First-principles data

## aluminum nitride, vacant N site neighboring a vacant Al site (Va(N)–Va(Al)), charge +3, spin 3/2, about Cs symmetry, nucleus: Al with 4 N at 1.87 to 1.89 Å, 1.89 Å from the atom with the most spin, mean of 2 alike, the lower in isotropic coupling's size of 2 such
HSE results
remark: a state with opposed spins is lower; the ground state is unsure
²⁷Al C_Q: 3.24 MHz
nuclear quadrupole coupling asymmetry η: 0.82
N↑ − N↓ in the atom's Voronoi cell: 0.001 electrons
integrated s spin density inside the atomic PAW sphere: -0.003 electrons
atomic p spin population ρ_p (PAW sphere): -0.005 electrons
integrated d spin density inside the atomic PAW sphere: 0.004 electrons

## one Si atom replacing C in the vicinity of the SiO2/4H-SiC(1-100) interface, a-SiO2 side, 0.2 Å from interface 1, local coordination 1 O + 3 Si
HSE results
remark: one site in one model; this method missed its lab check
position of the +1/0 charge transition level relative to the valence-band maximum of 4H-SiC: 0.50 eV
+1/0 ionization level below the CBM of 4H-SiC: 2.63 eV
+1/0 trap level above the valence band edge of amorphous SiO2: 2.66 eV
separation between the amorphous SiO2 conduction-band edge and the +1/0 trap level, E_C − E_t: 4.82 eV

## MoF6 adsorbed at the hydroxylated (001) surface of anatase TiO2, with a terminal OH density of 4.7 nm⁻², coverage 0.78 per nm², reacted: split into MoOF5 (with O from the surface, on Ti) and F (on Ti), 1 Mo-F bond opened
r²SCAN+rVV10 results
remark: not checked against measurements; the real surface's reconstruction is left out; other products may be lower
reactive adsorption energy from the gas (negative if exothermic): -2.22 eV

## wurtzite AlN with 33.3% Zn and 16.7% V on the cation sublattice, fully relaxed Al24Zn16V8N48 supercell, one special quasi-random structure
HSE results
√(C_33^D/ρ): 7.99 km/s

## transition state of the gas-phase protolysis Si(CH3)3(N(CH3)2) + HI → SiI(CH3)3 + HN(CH3)2, singlet pathway, elementary step 2 of 2
ωB97X-D3(BJ) results
Si-N bond length (bond that breaks during the reaction): 2.09 Å
Mayer bond index of the Si-N bond that the reaction cleaves: 0.58
H-I bond length (bond that breaks during the reaction): 2.47 Å
Mayer bond index of the H-I bond that the reaction cleaves: 0.09
silicon–iodine distance for the bond that the reaction forms: 2.78 Å
Mayer bond order (MBO) of the Si–I bond created during the reaction: 0.68

## gas-phase dissociative electron attachment e⁻ + ZrCl3(Me-amd) → ZrCl2(Me-amd)⁻ + Cl, Me-amd: N,N'-dimethylacetamidinato
ωB97M-V//ωB97X-D3(BJ) results
remark: not checked against measurements; a ground state's spin is unsure
thermochemical reaction threshold ΔE(0 K): 4.37 eV

## Ge–Ge scission by HCl in aqueous media (germanium modeled as the Ge(GeH3)(OH)2–GeH3 cluster), microsolvated by 3 additional H2O, c(preassociated etchant) = 1 mol/L, direct path without an adduct
ωB97M-V/SMD//B3LYP-D4 results
remark: this method missed its lab check; the change with temperature is unreliable; ωB97M-V's barriers for Ge and SiGe are far above those from measured etch rates
ΔG‡(80 °C, largest rise from reactants or any earlier minimum, incl. off-path): 134.5 kJ/mol
common logarithm of the transition-state theory (TST) rate per bond per second with 1 molar pre-associated etchant at 80 °C: -7.0

## process e⁻ + GaCl2(OH) → GaCl2⁻ + OH (DEA, gas phase)
r²SCAN-D4//ωB97X-D3(BJ) results
remark: not checked against measurements
thermochemical reaction threshold ΔE(0 K): 1.14 eV

## amorphous multicomponent oxide with In, Ga and Zn cations in a mole ratio of 2:2:1, O atom (bonded to 1 In, 1 Ga and 1 Zn at 1.85 to 2.15 Å), defect-free, melt-quenched sample 4
HSE06 on r²SCAN geometries results
remark: such values missed their lab check; a learned potential made the glass
¹⁷O QCC (C_Q): 4.28 MHz

## gas-phase dissociation BCl3(NMe3)⁺ (in loosely held pieces) → BCl3 + NMe3⁺
ωB97M-V//ωB97X-D3(BJ) results
remark: not checked against measurements
ΔE of dissociation at 0 K: 0.25 eV

## SiOCH model surface of methylated a-SiO2 (2.8 Si-CH3/nm², 1.4 OH/nm²), reaction [C2H3O2]* + Ta(NMe2)5 → NMe2* + [C2H3O2]Ta(NMe2)4 (Ta(NMe2)5 = pentakis(dimethylamido)tantalum) at a full inhibitor layer of acetic acid (bound by AcOH + OH* → C2H3O2* + H2O; 0.7 per nm²), 1.45 nm² periodic slab model
optB88-vdW//r²SCAN+rVV10 results
remark: not checked against measurements; one patch of a glass that a learned potential made; the slab may have a lower form
apparent activation energy relative to the separated reactants: 1.13 eV
E_TS − E_IS, with the adsorbed state as initial state (IS): 2.07 eV
energy of the adsorbed products relative to the separated reactants: -1.96 eV
overall reaction energy, separated reactants to separated products: -0.80 eV

## Mn at the Σ13 (320)[001] STGB in fcc Cu, substitutional at a Cu site 1.3 Å from the GB plane, one solute per 0.69 nm²
r²SCAN results
remark: this method missed its lab check
solute binding energy relative to a substitutional site in bulk Cu, negative if bound: -0.06 eV